Calculated properties

[HSE] cubic HfO2 (Fm-3m): computed smallest direct gap = 5.324 eV; vs experiment: HfO2 (phase not stated): smallest direct gap 5.9 eV
[HSE06@PBE] CaTe (P63/mmc): computed smallest direct gap = 3.139 eV